Pt2Pd2GeSi3 (Pm); r²SCAN; density of states within about 0.4 eV of the Fermi level: 0.245 states/eV per atom
hcp aluminum (P6<sub>3</sub>/mmc), (11-20)-oriented surface, 9.9 Å slab; GGA-PBE; surface energy: 0.98 J/m² [experiment: Al (Fm-3m): mean surface energy = 0.98 J/m² (solid-vapor surface)]
TaNbW<sub>2</sub>Se<sub>7</sub>Te (Cm); r2SCAN+rVV10; calculated band gap: 0.00 eV
CaPd<sub>2</sub>As<sub>2</sub> (I4/mmm); r²SCAN; calculated band gap: 0.00 eV [experiment: band gap = 0 eV (ThCr2Si2 type, collapsed tetragonal, a metal, no gap)]
sulphur (P3<sub>1</sub>21), Se<sub>S</sub>, 1 in every 27 substituted; vdW-DF-cx (remark: doubtful: it includes the strain energy of another functional's geometry); substitution energy: 0.22 eV
In5Ga2N7 (R3m); GGA-PBEsol; lattice constant a: 3.422 Å; lattice constant c: 59.01 Å
Ga<sub>4</sub>SeS<sub>3</sub> (Cm), free-standing 2D crystal, 1L; PBEsol+D3(BJ); mean electron mass: 0.21 electron masses
Mg<sub>8</sub>Ge<sub>8</sub>SN<sub>15</sub> (P1); optB86b-vdW; calculated widest gap near the Fermi level: 2.518 eV; calculated gap between filled and empty levels: 0.000 eV
antifluorite potassium chloroplatinate (Fm-3m), (110)-oriented surface, 3.4 Å slab; GGA-PBEsol; calculated smallest direct gap: 2.269 eV
Fe<sub>2</sub>CoO<sub>3</sub>, (001)-oriented film, thickness of about 13 Å, with substitution of the outermost Fe by Sn; GGA-PBEsol; density of states within about 0.2 eV of the Fermi level: 0.464 states/eV per atom; spin polarisation near the Fermi level: -77.07 %; largest spin moment on one atom: 3.639 μB
Pb<sub>4</sub>SnS<sub>2</sub>Te<sub>3</sub> (R-3m), (11-20)-oriented surface, 8.8 Å slab; r²SCAN; electron affinity: 3.53 eV
potassium bismuth sulfide (R-3m), (11-20)-oriented surface, 6.1 Å slab; DFT-LDA (remark: doubtful: it includes the strain energy of another functional's geometry); surface energy: 0.67 J/m²
Ti<sub>3</sub>MoSi<sub>2</sub>C<sub>6</sub> (C2), (100)-oriented surface, 9.7 Å slab; GGA-PBEsol; density of states within about 0.2 eV of the Fermi level: 0.277 states/eV per atom
LaScSi (I4/mmm); GGA-PBE; volume: 25.3 Å³ per atom
InSb (Cmcm), Sn substituting for In (next to 6 Sb), 1 in 12; r2SCAN+SOC; density of states within about 0.4 eV of the Fermi level: 0.376 states/eV per atom
ZrTiN<sub>2</sub>O (Cc), neutral V<sub>N</sub> (site 2 of 2), 30-atom simulation cell, with respect to the elemental phases; DFT-LDA (remark: doubtful: it includes the strain energy of another functional's geometry); defect formation energy: 3.47 eV
TaNbAsP (Imm2), (100)-oriented surface, 11.8 Å slab; GGA-PBEsol; surface energy: 2.69 J/m²
tetragonal TlSe (I4/mcm); optB86b-vdW (remark: doubtful: it includes the strain energy of another functional's geometry); energy of formation: -0.26 eV per atom [experiment: formation enthalpy = -14.57 kcal/mol (298 K)]
K<sub>3</sub>Ta<sub>2</sub>NbO<sub>9</sub> (P4/mmm), neutral V<sub>Ta</sub>, 30-atom supercell; GGA-PBEsol; mean outward shift of the defect site's first shell of neighbours: 0.077 Å; largest shift of a host atom: 0.131 Å
TiSiC<sub>2</sub> (P3m1), (11-20)-oriented surface, 9.7 Å slab; PET-OMAD-S (machine-learned potential); surface energy: 1.95 J/m²
CaCd3, (111) film, about 13 Å thick; WC (remark: doubtful); density of states within about 0.2 eV of the Fermi level: 0.520 states/eV per atom
B5P3As2 (R3m), neutral B interstitial, 40-atom cell, from the pure elements; vdW-DF-cx (remark: doubtful: it includes the strain energy of another functional's geometry); defect formation energy: 4.91 eV
HfZrSe<sub>4</sub> (I-4m2), (100)-oriented surface, 5.3 Å slab; GGA-PBE (remark: doubtful: it includes the strain energy of another functional's geometry); surface energy: 0.14 J/m²
Al<sub>5</sub>P<sub>2</sub>As<sub>3</sub> (Cm), (010)-oriented surface, 4.0 Å slab; GGA-PBEsol; mean distance to the nearest neighbour: 2.339 Å; distance between the film's outermost nuclei: 2.599 Å; shortest distance between two atoms: 2.297 Å
PtPb (P6<sub>3</sub>/mmc), (10-10)-oriented surface, 14.9 Å slab; GGA-PBEsol; surface energy: 0.81 J/m²
PtNiAl3 (Cm), Zn substituting for Al (next to 6 Al, 2 Ni and 3 Pt), under -0.5% of biaxial strain in the (11-20) plane, 1 in 18; AM05 (remark: doubtful: it includes the strain energy of another functional's geometry); substitution energy: 0.86 eV
Si<sub>2</sub>CGe (P3m1), neutral Si<sub>C</sub> (site 1 of 3), 36-atom supercell; GGA-PBE; mean outward shift of the defect site's first shell of neighbours: 0.308 Å; largest shift of a host atom: 0.312 Å
orthorhombic SrCuO<sub>2</sub>, (001)-oriented surface, 3.9 Å slab; PBE+D3(BJ); ionization potential: 4.17 eV
InGaSe2 (P3m1), sheet, 2 layers; rev-vdW-DF2 (remark: doubtful); electron affinity: 5.04 eV
tetradymite-type Sb<sub>2</sub>SeTe<sub>2</sub> (R-3m), free-standing 2D crystal, 1L; DFT-LDA; electron affinity: 4.53 eV
SnGe (P3m1), neutral Sn vacancy (site 2 of 4), 32-atom cell, Sn-rich; GGA-PBE; defect formation energy: 2.00 eV
InLiO (P4/mmm); GGA-PBE; energy of formation: -1.11 eV per atom